Calculated properties

Fe2LaGeC [Cmcm, No. 63] was studied in r²SCAN (remark: metallic, and in good metals electrons carry most of the heat), where its Pugh's ductility index (B/G) equals 1.68, its longitudinal sound velocity equals 5.25 km/s, its S-wave velocity VS equals 3.02 km/s, its Debye-averaged speed of sound equals 3.36 km/s, its Debye temperature TD equals 397 K and its minimum lattice thermal conductivity κ_min equals 0.99 W/mK.
Within r²SCAN, Ce2NiO2Se2 [P-4m2] is found to have an intensity reflection coefficient at 450 nm of 19 %, an intensity reflection coefficient at 550 nm of 20 %, an intensity reflection coefficient at 633 nm of 27 % and an intensity reflection coefficient at 650 nm of 29 %.
Within r2SCAN + SOC, the lanthanum bismuth telluride La3BiTe6 [Cmc21, No. 36] is found to have a VB spin splitting of 0.00 meV, a valence-band spin-splitting coefficient α of 0.08 eV Å, a spin-orbit-induced spin splitting in the conduction band of 37 meV and a spin-splitting parameter α of the conduction band of 0.54 eV Å.
Within r²SCAN, the nickel sulfide Ni6S5 [Cmc21, No. 36] is found to have a net magnetization of 0.00 μB/atom.
KW3Cl9 [P-31m] was studied in r2SCAN+U, where its mean K Bader volume equals 24.4 Å³, its mean W Bader volume equals 14.8 Å³ and its mean Cl Bader volume equals 29.2 Å³.
Sn4O9P2 [P21/c, No. 14] was studied in r2SCAN shifted to the HSE06 gap, where its index of refraction at 589 nm for light polarized 7° from the c-axis equals 2.02, its RI at 589 nm (almost normal to the bc plane) equals 2.05 and its nb(589 nm) equals 2.07.
Nb2Rh3Ir3 intermetallic [Pmmm, No. 47] was studied in r²SCAN, where its mean Nb Bader volume equals 11.4 Å³, its mean Rh Bader volume equals 14.7 Å³ and its mean Ir Bader volume equals 16.8 Å³.
the lithium tin selenide Li4Sn3Se8 [R-3m, No. 166] was studied in r²SCAN, where its density of states effective mass for electrons equals 0.78 m_0, its electron effective density of states (Nc) at 300 K equals 1.7e+19 per cm³, its energy of the next conduction band above the lowest one equals 0.00 eV, its effective mass of a hole (m*h) equals 1.2 m_0, its hole density-of-states effective mass equals 6.2 m_0 and its valence-band effective DOS at 300 K equals 3.9e+20 per cm³.
the manganese gallium nitride Mn2GaN [C2/m, No. 12] was studied in r²SCAN, where its ε″ (interband, 3 eV) equals 13 and its ε″ (interband, 5 eV) equals 8.1.
Within HSE, the nickel platinum oxide NiPtO2 [R-3m, No. 166] is found to have a calculated band-gap energy of 0.00 eV.
the radium cadmium antimonide RaCd2Sb2 [P-3m1, No. 164] was studied in r2SCAN+rVV10, where its atomic volume equals 33.4 Å^3/atom.
Within r²SCAN, K2TiF6 [P-3m1] is found to have an electron eff. mass (ab plane) of 26 m_0.
M-Nb2O5 [I4/mmm] was studied in GW (G₀W₀@r2SCAN), where its calculated band-gap energy equals 3.21 eV. In experiments on Nb2O5 (phase not stated), the band gap is 3.4 eV (approximate).
Within r2SCAN+U, the barium nickel osmium oxide Ba2NiOsO6 [Fm-3m, No. 225] is found to have a highest NQR transition frequency for O of 1.39 MHz.
Within r²SCAN, BaSrCu3CmO7 [Pmm2, No. 25] is found to have an E_form of -2.00 eV per atom.
the potassium strontium tantalum oxide K3Sr2TaO6 [C2/m, No. 12] was studied in HSE, where its calculated minimum vertical gap between the valence and conduction bands equals 5.19 eV, its calculated band gap in the presence of spin-orbit coupling equals 5.18 eV and its calculated Eg^dir (with SOC) equals 5.19 eV.